Computed values

[PBEsol on HSE06 geometries] monoclinic ZrO2 (P21/c), Cl on O's site next to interstitial H, charge +1, spin 1/2, on the O site with 3 Zr at a mean 2.09 Å, about C1 symmetry, nucleus: Zr with 6 O at 2.11 to 2.27 Å and 1 Cl at 2.44 Å, with the most spin (remark: not checked against measurements; this charge is never the stable one): quadrupolar coupling constant of ⁹¹Zr = -33.6 MHz
[r²SCAN on HSE06 geometries] aluminum nitride (AlN), pair made of a zirconium-on-aluminum substitution and a scandium-on-aluminum substitution, charge -1, spin 1, about Cs symmetry, nucleus: Zr with 5 N at 2.09 to 2.71 Å, part of the defect and with the most spin (remark: not checked against measurements): quadrupolar coupling constant of ⁹¹Zr = -28.0 MHz
[r²SCAN on HSE06 geometries] monoclinic hafnium oxide, pair made of a zirconium-on-hafnium substitution and a sulfur-on-oxygen substitution, charge +1, spin 1/2, on the O site with 3 Hf at a mean 2.08 Å, about C1 symmetry, nucleus: Zr with 6 O at 2.04 to 2.23 Å and 1 S at 2.89 Å, part of the defect, 2.89 Å from the atom with the most spin (remark: this charge is never the stable one): quadrupolar coupling constant of ⁹¹Zr = -50.0 MHz, spin density integrated over the atom's Voronoi cell = 0.023 electrons
[DD-PBE0 on HSE06 geometries] HfZrO4 (Pc), F on O's site next to N on O's site, polar orthorhombic phase, Hf and Zr in alternate (001) planes, charge -1, spin 1/2, on the O site with 1 Hf and 2 Zr at a mean 2.11 Å and the O site with 2 Hf and 2 Zr at a mean 2.19 Å, about C1 symmetry, nucleus: Zr with 7 O at 2.08 to 2.21 Å, 3.31 Å from the atom with the most spin (remark: not checked against measurements): quadrupolar coupling constant of ⁹¹Zr = 11.9 MHz